Computed values

With r2SCAN meta-GGA, we obtain for In5Sc2La2Ca (space group P4/mbm, No. 127) a states at the Fermi level per eV per atom of its element (Ca 3d) of 0.33, a states at the Fermi level per eV per atom of its element (La 5d) of 0.74, a states at the Fermi level per eV per atom of its element (La 4f) of 0.16, a states at the Fermi level per eV per atom of its element (Sc 3d) of 0.98, a states at the Fermi level per eV per atom of its element (In 5s) of 0.049 and a states at the Fermi level per eV per atom of its element (In 5p) of 0.44. With r2SCAN meta-GGA, we obtain for Tm4RhIn (space group F-43m) an energy of formation of -0.7 eV per atom. With r2SCAN meta-GGA, we obtain for Zn3Sr2As2O2 (space group I4/mmm, No. 139) a mean Bader basin volume (Sr) of 17.2 Å³, a mean Bader basin volume (Zn) of 13.1 Å³, a mean Bader basin volume (As) of 28.7 Å³ and a mean Bader basin volume (O) of 13.5 Å³. With r2SCAN meta-GGA, we obtain for Ga2CuIr2CoTi2 (space group P-4m2, No. 115) an electrons per atom (filled shells, Cu 3d) of 9.7, a band centre from the Fermi level (filled shells, Cu 3d) of -3.54 eV, an electrons per atom (filled shells, Ga 4s) of 1.2, a band centre from the Fermi level (filled shells, Ga 4s) of -7.86 eV, an electrons per atom (filled shells, Ga 4p) of 2.7 and a band centre from the Fermi level (filled shells, Ga 4p) of -4.03 eV. With r2SCAN meta-GGA, we obtain for AcZnCsF6 (space group Imma, No. 74) an electron density of states mass of 0.49 m_e, an effective density of conduction states at 300 K of 8.6e+18 per cm³, a distance to the next conduction band of 1.62 eV, a hole mass of 2.8 m_e, a hole density of states mass of 6.7 m_e and an effective density of valence states at 300 K of 4.4e+20 per cm³. With r2SCAN meta-GGA, we obtain for SnGaPt2Sr (space group P21/m, No. 11) a states at Fermi level with spin-orbit coupling of 0.55 per eV per atom. Calculations on Al4AgPd3Y2 (space group P-4m2, No. 115) with r2SCAN meta-GGA yield a unscreened plasma energy of free electrons of 5.18 eV, a least unscreened plasma energy over polarisations of 4.03 eV, a lowest plasmon of 12.80 eV, a plasmonic quality −ε1/ε2 at 633 nm of 1.3, a sunlight absorbed by an opaque piece of 30 % and a daylight through a 10 nm film of 45 %. With r2SCAN meta-GGA, we obtain for TiIn2CdO6 (space group R3, No. 146) a distance to the next valence band of 0.00 eV. With r2SCAN+rVV10, we obtain for Na2UPuSe4 (space group P2/m) a site moments (U) of 2.53 μB and a site moments (Pu) of 4.97 μB. With r2SCAN meta-GGA, we obtain for Al2Au4AgMg (space group R-3m, No. 166) a unscreened plasma energy of free electrons of 8.09 eV, a least unscreened plasma energy over polarisations of 7.86 eV, a lowest plasmon of 14.63 eV, a plasmonic quality −ε1/ε2 at 633 nm of 0.65, a sunlight absorbed by an opaque piece of 22 % and a daylight through a 10 nm film of 18 %. Calculations on PaLa2Rb2S6 (space group C2/m, No. 12) with HSE06 hybrid DFT yield a computed band gap of 2.0 eV. With r2SCAN meta-GGA, we obtain for SnPt5 (space group Cmmm, No. 65) (remark: metallic, and in good metals electrons carry most of the heat) a bulk over shear modulus of 4.50, a longitudinal sound speed of 4.02 km/s, a transverse sound speed of 1.66 km/s, a mean sound speed of 1.88 km/s, a Debye temperature of 223 K and a minimum lattice thermal conductivity of 0.65 W/(m K). With HSE06 hybrid DFT, we obtain for NH5FeP3O10 (space group C2/c, No. 15) a computed band gap of 4.2 eV. With r2SCAN meta-GGA, we obtain for Al2Pt4ScY (space group P-6m2, No. 187) a volume of 18 Å³ per atom. With r2SCAN+rVV10, we obtain for C20H14Cl2 (space group P21/c, No. 14) a hole mass (along c) of 1.2 m_e, a hole mass (along b) of 2.3 m_e and a hole mass (normal to the bc plane) of 21 m_e. With HSE06 hybrid DFT, we obtain for Li7H5O (space group Cmcm, No. 63) a computed least direct gap of 4.77 eV and a computed band gap with spin-orbit coupling of 4.67 eV.